Simulation summary

ordered Ba1.5Sr0.5Au3 (Amm2, #38) was studied in DFT-LDA (remark: doubtful: it includes the strain energy of another functional's geometry), where its ΔEf equals -0.55 eV per atom.